Crystal & Case & Functional & Remark & Result \\
\hline
HBr/TiO2(110) (rutile, 1.7 molecules nm⁻² adsorbed on the clean surface) & reaction HBr(g) → HBr(surface, split or whole), 1.15 nm^2 surface supercell & r2SCAN+rVV10 & not checked against measurements; sensitive to the slab's thickness & mean reaction energy (from zero up to this coverage) -1.55 eV; mean reaction energy (from 0.9 per nm² up to this coverage) -1.51 eV \\
initially bare monoclinic HfO2(-111), after replacing 5.3 O per nm² by 2 Br each & reaction O(surface) + Br2(g) → 2 Br(surface) + 1/2 O2(g), 1.31 nm² cell & r2SCAN+rVV10 & not checked against measurements; a rebuilt layer, which a real surface needn't reach & mean reaction energy (from zero up to this coverage) 0.47 eV \\